Computed values

## Pd3Ge in Pm-3m
r²SCAN results
ε″ (interband, 3 eV): 15
ε″ (interband, 5 eV): 6.6

## MgNiIrAl in F-43m
r²SCAN results
ε″ (interband, 3 eV): 9.2
ε″ (interband, 5 eV): 6.9

## Nd2PrK3S6 in C2/m
r2SCAN+rVV10 results
remark: 4f levels left out
formation energy relative to the convex hull: 0.0 meV per atom
ρ_calc: 3.71 g/cm^3

## In3Rh2 in Immm
r²SCAN results
N_4d(E_F) of Rh in states/(eV·Rh atom): 0.47
N_5s(E_F) of In in states/(eV·In atom): 0.059
N_5p(E_F) of In in states/(eV·In atom): 0.23